Computed values

[HSE06 on r2SCAN geometries] amorphous InGaZnO4, Zn atom (bonded to 4 O; 3.60 Å from the defect) at an O vacancy holding one H (charge -1; as H on metal; the missing O was bonded to 1 In, 1 Ga and 1 Zn; nearest metals Ga at 1.8 Å, Zn at 2.1 Å, In at 2.6 Å, Zn at 2.7 Å and Zn at 3.3 Å) (remark: such values missed their lab check; a learned potential made the glass; it may ionize in a larger cell; metals trap two of the electrons, and in HSE06 such forms are almost never as stable as charge +1; includes a lasting rearrangement of the glass): QCC C_Q for Zn-67 = 17.9 MHz
[LAK on r2SCAN geometries] amorphous oxide with a metal composition of In:Ga:Zn = 1:1:4, Zn atom (bonded to 4 O at 1.95 to 2.02 Å), defect-free quenched configuration #4 (remark: such values missed their lab check; a learned potential made the glass): QCC C_Q for Zn-67 = -19.8 MHz
[HSE06 on r2SCAN geometries] amorphous In-Zn-O with In:Zn = 1:1, Zn atom (bonded to 5 O; 3.76 Å from the defect) at an O vacancy holding two H (charge +2; as one H on metal and a hydroxyl; the missing O was bonded to 4 In; nearest metals In at 2.0 Å, In at 2.1 Å, In at 2.4 Å, In at 2.6 Å and In at 3.5 Å) (remark: such values missed their lab check; a learned potential made the glass): QCC C_Q for Zn-67 = -26.1 MHz
[HSE06 on r2SCAN geometries] amorphous In-Ga-Zn oxide (In:Ga:Zn = 2:1:2), Zn atom (bonded to 3 O; to 4 O without the defect; 3.78 Å from the defect) at an O vacancy holding one H (charge -1; as H on metal; the missing O was bonded to 2 In and 2 Zn; nearest metals Zn at 2.0 Å, In at 2.1 Å, In at 2.3 Å, Zn at 2.4 Å and Ga at 2.7 Å) (remark: such values missed their lab check; a learned potential made the glass; it may ionize in a larger cell; metals trap two of the electrons, and in HSE06 such forms are almost never as stable as charge +1): QCC C_Q for Zn-67 = -15.6 MHz
[HSE06 on r2SCAN geometries] amorphous Ga-Zn oxide (Ga:Zn = 1:1), Zn atom (bonded to 4 O; 2.92 Å from the defect) at an O vacancy holding two H (charge 0; as two H on metals; the missing O was bonded to 2 Ga and 1 Zn; nearest metals Ga at 1.8 Å, Zn at 1.9 Å, Ga at 2.2 Å, Zn at 3.2 Å and Ga at 3.2 Å) (remark: such values missed their lab check; a learned potential made the glass): QCC C_Q for Zn-67 = -29.2 MHz
[LAK on r2SCAN geometries] amorphous oxide with a metal composition of In:Ga:Zn = 5:1:6, Zn atom (bonded to 6 O; to 5 O without the defect; 3.54 Å from the defect) at an O vacancy (charge 0; the missing O was bonded to 2 In, 1 Ga and 1 Zn; nearest metals Ga at 1.6 Å, In at 1.8 Å, Zn at 2.3 Å, In at 2.7 Å and In at 3.5 Å) (remark: such values missed their lab check; a learned potential made the glass): QCC C_Q for Zn-67 = -22.8 MHz
[r2SCAN] amorphous In-Zn-O with In:Zn = 1:3, Zn atom (neighbours O at 1.93, 1.95 and 1.97 Å; H at 1.61 Å; nearest metal Zn at 2.60 Å; 1.61 Å from the defect) at interstitial H (charge -1; as H on metal; nearest metals Zn at 1.6 Å, Zn at 1.9 Å, In at 2.7 Å, Zn at 2.9 Å and Zn at 2.9 Å) (remark: such values missed their lab check; a learned potential made the glass; usually not the lowest form at this charge; includes a lasting rearrangement of the glass): QCC C_Q for Zn-67 = 17.5 MHz, electric field gradient asymmetry parameter = 0.48
[r2SCAN] amorphous Ga-Zn-O with Ga:Zn = 1:2, Zn atom (bonded to 4 O; 2.72 Å from the defect) at interstitial H (charge +1; as a hydroxyl; nearest metals Zn at 2.5 Å, Zn at 2.5 Å, Zn at 2.7 Å, Zn at 2.9 Å and Zn at 3.2 Å) (remark: such values missed their lab check; a learned potential made the glass; includes a lasting rearrangement of the glass): QCC C_Q for Zn-67 = 19.6 MHz, electric field gradient asymmetry parameter = 0.31